When a Ga atom (neighbours O at 1.80, 1.84, 1.88 and 1.90 Å; nearest metal Ga at 2.87 Å; 1.88 Å from the defect) at an O vacancy (charge +2; the missing O was bonded to 2 Ga and 1 Zn; nearest metals Ga at 1.9 Å, Zn at 2.1 Å, Ga at 2.6 Å, Ga at 3.4 Å and Ga at 3.4 Å) in In-Ga-Zn oxide (amorphous, 1:4:1 metal atomic ratio) is calculated with DFT (r2SCAN) (remark: not checked against measurements; a learned potential made the glass; includes a lasting rearrangement of the glass; without the cell's charged background, about 0.2 eV higher per unit of positive charge; with the core hole its sign may differ), the initial-state Ga 1s binding-energy shift (relative to its element's mean in the defect-free film) is 0.33 eV and the initial-state Ga 1s binding-energy shift (relative to the same atom without the defect) is 0.49 eV. When a Ga atom (neighbours O at 1.82, 1.82, 1.84 and 1.89 Å; nearest metal Ga at 3.15 Å) in amorphous In-Ga oxide (In:Ga = 1:5) (defect-free, quenched sample 6) is calculated with DFT (r2SCAN) (remark: not checked against measurements; a learned potential made the glass), the initial-state Ga 1s binding-energy shift (relative to its element's mean in the defect-free film) is 0.10 eV. We ran DFT (r2SCAN) on a Ga atom (bonded to 4 O; 3.75 Å from the defect) at an O vacancy (charge 0; the missing O was bonded to 1 In and 2 Ga; nearest metals Ga at 1.6 Å, In at 1.9 Å, Ga at 2.4 Å, Zn at 2.8 Å and In at 3.6 Å) in In-Ga-Zn oxide (amorphous, 1:2:1 metal atomic ratio) (remark: not checked against measurements; a learned potential made the glass; with the core hole its sign may differ) and found that its initial-state Ga 1s binding-energy shift (relative to its element's mean in the defect-free film) is -0.05 eV and its initial-state Ga 1s binding-energy shift (relative to the same atom without the defect) is -0.05 eV. When a Ga atom (bonded to 5 O; 3.96 Å from the defect) at an O vacancy holding two H (charge 0; as two H on metals; the missing O was bonded to 2 In and 2 Ga; nearest metals In at 1.9 Å, Ga at 2.1 Å, In at 2.1 Å, Ga at 2.9 Å and Ga at 3.4 Å) in amorphous InGaO_x (In/Ga = 2/1) is calculated with DFT (r2SCAN) (remark: not checked against measurements; a learned potential made the glass; includes a lasting rearrangement of the glass; with the core hole its sign may differ), the initial-state Ga 1s binding-energy shift (relative to its element's mean in the defect-free film) is -0.12 eV and the initial-state Ga 1s binding-energy shift (relative to the same atom without the defect) is -0.05 eV. We ran DFT (r2SCAN) on a Ga atom (with a share of the trapped electrons; neighbours O at 1.85, 1.86 and 1.93 Å; nearest metal Ga at 2.47 Å; 4.62 Å from the defect) at interstitial H (charge -1; as a hydroxyl; nearest metals Ga at 2.5 Å, Ga at 2.7 Å, Ga at 3.1 Å, Ga at 3.3 Å and Ga at 3.3 Å) in amorphous GaZnO_x (Ga/Zn = 2/1) (remark: not checked against measurements; a learned potential made the glass; metals trap two of the electrons; includes a lasting rearrangement of the glass; without the cell's charged background, about 0.2 eV higher per unit of positive charge; with the core hole its sign may differ) and found that its initial-state Ga 1s binding-energy shift (relative to its element's mean in the defect-free film) is 0.09 eV and its initial-state Ga 1s binding-energy shift (relative to the same atom without the defect) is 0.34 eV. When a Ga atom (bonded to 4 O; 3.34 Å from the defect) at an O vacancy holding two H (charge 0; as two H on metals; the missing O was bonded to 3 Ga; nearest metals Ga at 1.7 Å, Ga at 1.9 Å, Ga at 2.3 Å, Ga at 3.3 Å and Ga at 3.4 Å) in amorphous GaZnO_x (Ga/Zn = 5/1) is calculated with DFT (r2SCAN) (remark: not checked against measurements; a learned potential made the glass; with the core hole its sign may differ), the initial-state Ga 1s binding-energy shift (relative to its element's mean in the defect-free film) is 0.15 eV and the initial-state Ga 1s binding-energy shift (relative to the same atom without the defect) is -0.03 eV. We ran DFT (r2SCAN) on a Ga atom (bonded to 4 O; 3.28 Å from the defect) at an O vacancy (charge 0; the missing O was bonded to 4 In; nearest metals In at 1.7 Å, In at 2.1 Å, In at 2.1 Å, In at 2.3 Å and Ga at 3.3 Å) in In-Ga-Zn oxide (amorphous, 3:2:1 metal atomic ratio) (remark: not checked against measurements; a learned potential made the glass; with the core hole its sign may differ) and found that its initial-state Ga 1s binding-energy shift (relative to its element's mean in the defect-free film) is 0.31 eV and its initial-state Ga 1s binding-energy shift (relative to the same atom without the defect) is 0.17 eV. We ran DFT (r2SCAN) on a Ga atom (neighbours O at 1.83, 1.88 and 1.90 Å; H at 1.56 Å; nearest metal Zn at 3.03 Å; 1.56 Å from the defect) at interstitial H (charge -1; as H on metal; nearest metals Ga at 1.6 Å, Zn at 2.1 Å, Ga at 2.9 Å, Zn at 3.0 Å and Zn at 3.3 Å) in amorphous GaZnO_x (Ga/Zn = 1/1) (remark: not checked against measurements; a learned potential made the glass; usually not the lowest form at this charge; without the cell's charged background, about 0.2 eV higher per unit of positive charge; with the core hole its sign may differ) and found that its initial-state Ga 1s binding-energy shift (relative to its element's mean in the defect-free film) is -0.16 eV and its initial-state Ga 1s binding-energy shift (relative to the same atom without the defect) is -0.26 eV. When a Ga atom (bonded to 5 O; 2.72 Å from the defect) at interstitial H (charge -1; as a hydroxyl; nearest metals Ga at 2.3 Å, Ga at 2.6 Å, In at 2.6 Å, Ga at 2.7 Å and In at 2.7 Å) in amorphous InGaO_x (In/Ga = 1/1) is calculated with DFT (r2SCAN) (remark: not checked against measurements; a learned potential made the glass; metals trap two of the electrons, and in HSE06 such forms are almost never as stable as charge +1; includes a lasting rearrangement of the glass; without the cell's charged background, about 0.2 eV higher per unit of positive charge; with the core hole its sign may differ), the initial-state Ga 1s binding-energy shift (relative to its element's mean in the defect-free film) is 0.17 eV and the initial-state Ga 1s binding-energy shift (relative to the same atom without the defect) is 0.19 eV. We ran DFT (r2SCAN) on a Ga atom (bonded to 5 O; 3.64 Å from the defect) at an O vacancy (charge 0; the missing O was bonded to 1 In, 2 Ga and 1 Zn; nearest metals In at 1.6 Å, Ga at 1.7 Å, Ga at 2.3 Å, Zn at 2.8 Å and Ga at 3.4 Å) in In-Ga-Zn oxide (amorphous, 2:3:1 metal atomic ratio) (remark: not checked against measurements; a learned potential made the glass; with the core hole its sign may differ) and found that its initial-state Ga 1s binding-energy shift (relative to its element's mean in the defect-free film) is -0.23 eV and its initial-state Ga 1s binding-energy shift (relative to the same atom without the defect) is 0.08 eV. We ran DFT (r2SCAN) on a Ga atom (bonded to 4 O and 1 H; to 4 O without the defect; 1.78 Å from the defect) at interstitial H (charge -1; as H on metal; nearest metals Zn at 1.7 Å, Ga at 1.8 Å, Zn at 2.2 Å, Zn at 3.0 Å and Zn at 3.1 Å) in amorphous GaZnO_x (Ga/Zn = 1/5) (remark: not checked against measurements; a learned potential made the glass; usually not the lowest form at this charge; without the cell's charged background, about 0.2 eV higher per unit of positive charge; with the core hole its sign may differ) and found that its initial-state Ga 1s binding-energy shift (relative to its element's mean in the defect-free film) is -0.06 eV and its initial-state Ga 1s binding-energy shift (relative to the same atom without the defect) is -0.09 eV. When a Ga atom (bonded to 4 O; 3.67 Å from the defect) at interstitial H (charge -1; as H on metal; nearest metals Ga at 1.5 Å, In at 2.7 Å, Ga at 2.8 Å, Ga at 3.5 Å and Ga at 3.6 Å) in amorphous In-Ga oxide (In:Ga = 1:2) is calculated with DFT (r2SCAN) (remark: not checked against measurements; a learned potential made the glass; usually not the lowest form at this charge; includes a lasting rearrangement of the glass; without the cell's charged background, about 0.2 eV higher per unit of positive charge; with the core hole its sign may differ), the initial-state Ga 1s binding-energy shift (relative to its element's mean in the defect-free film) is 0.70 eV and the initial-state Ga 1s binding-energy shift (relative to the same atom without the defect) is 0.27 eV. When a Ga atom (bonded to 6 O; 3.75 Å from the defect) at an O vacancy holding two H (charge +2; as one H on metal and a hydroxyl; the missing O was bonded to 2 Ga and 1 Zn; nearest metals Ga at 1.9 Å, Ga at 1.9 Å, Ga at 2.9 Å, Zn at 3.0 Å and Zn at 3.3 Å) in amorphous GaZnO_x (Ga/Zn = 1/2) is calculated with DFT (r2SCAN) (remark: not checked against measurements; a learned potential made the glass; without the cell's charged background, about 0.2 eV higher per unit of positive charge; with the core hole its sign may differ), the initial-state Ga 1s binding-energy shift (relative to its element's mean in the defect-free film) is -0.10 eV and the initial-state Ga 1s binding-energy shift (relative to the same atom without the defect) is -0.06 eV.